Computed values

According to vdW-DF-C09, orthorhombic TiNi6Si3Ge (#38) (remark: doubtful: it includes the strain energy of another functional's geometry) has an E_mix (ref. Ni6TiGe4 and Ni6TiSi4, both P-6m2) of -6.583 meV per atom.